Calculated properties

Compound & System & Theory & Remark & Binding energy against the free atom (positive if bound) [eV] \\
\hline
single Ru adatom on Si(111), with one CH3 on each top Si atom & unreacted with the surface & r2SCAN+rVV10 & this method missed its lab check; may include a change of the surface itself; an atom lies within the surface & 4.85 \\